r2SCAN predicts that a small electron polaron in Cu4 S16 Zr7 (space group R3m, No. 160) (remark: no self-trapped carrier was found) has an E_ST of 0.00 eV.
r2SCAN gives a dilute Ag solute in D022 TiAl3 (space group I4/mmm) (remark: it replaces Ti; with a chemical potential of -1.72 eV for the replaced atom) a heat of solution ΔH_sol from the pure element of 0.48 eV.
r2SCAN with HSE06 band edges gives oxygen substituting for nitrogen (ON) in rubidium tetracyanoplatinate (space group Imma, No. 74) (8i site at (0.22, 0.25, 0.97), in equilibrium with the host's decomposition products) a formation energy at the VBM for charge state +1 of -0.23 eV, a formation energy at the VBM for charge state 0 of 2.24 eV and a formation energy at the VBM for charge state -1 of 5.73 eV.
r2SCAN with HSE06 band edges gives a gallium vacancy (VGa) in Cu1 Ga1 S1 Se1 (space group I2_12_12_1, No. 24) (optimal growth conditions for forming the defect) (remark: further charges may be stable) a defect formation energy with E_F halfway between the VBM and CBM of 1.68 eV.
HSE06 gives the (110) surface of MgHgZn2Se4 (space group I-42m) (ending in Zn2Se2 over MgHgSe2, from the bulk band edges) an IP of 6.38 eV.
r2SCAN predicts that a (010)-oriented In1 S6 Tb3 surface (space group Pnnm, No. 58) (terminated by a half layer of In, with S beneath, from the bulk band edges) (remark: 4f levels left out) has an electron affinity χ of 5.09 eV.
r2SCAN predicts that a (110)-oriented C15 Laves phase BaPt2 surface (terminated by a half layer of Pt, with BaPt beneath) has a change in distance of the outermost Pt atoms from the slab midplane on relaxation of -0.27 Å.
r2SCAN with HSE06 band edges predicts that carbon substituting for oxygen (CO) in triclinic La2W2O9 (Wyckoff 2i, x = 0.49, y = 0.15, z = 0.72, growth conditions giving the defect its lowest formation energy) (remark: further charges may be stable) has a formation energy at the VBM for charge state -2 of 10.52 eV.
r2SCAN with HSE06 band edges gives a lutetium vacancy (VLu) in Lu3Ga5O12 garnet a 0–0 transition energy for electron capture starting from charge state -2 of 3.01 eV, a relaxation energy E_rel (electron capture, initial charge -2) of 1.23 eV, an average phonon energy for electron capture in charge state -2 of 51 meV, a lower limit on the Huang–Rhys factor for electron capture by a center of charge -2 of 24.2, a classical activation energy for non-radiative electron capture by a centre of charge -2 of 0.65 eV and a PL band maximum ħω_max for radiative capture of a CBM electron in charge state -2 of 1.78 eV.
r2SCAN predicts that a (001)-oriented Si1 V1 Zr1 surface (space group P4/nmm, No. 129) (Zr-terminated, with Si beneath) has a workfunction of 2.82 eV.
r2SCAN+rVV10 gives Cr1 Cu2 Se4 (space group P-42m, No. 111) a monolayer EA of 4.83 eV, an overall nucleus-to-nucleus thickness of the 2D sheet of 2.78 Å, a single-layer strain on separation from the parent crystal of 0.2 %, a center-to-center distance between adjacent layers in the bulk of 5.41 Å and a nearest atom-pair distance across the interlayer gap of 3.63 Å.
r2SCAN predicts that an isolated Hf solute atom in silver (space group Fm-3m, No. 225) (remark: it replaces Ag) has a heat of solution ΔH_sol from the pure element of 0.56 eV, a solution energy at the solubility limit of 0.78 eV, a volume change of the host lattice of 3.4 Å³ per solute atom and an E_bind of the solute with its most strongly bound neighboring vacancy of -0.12 eV.